We ran DFT (r2SCAN) on CaSbNO2 in I4/mcm and found that its formation energy is -1.57 eV/atom.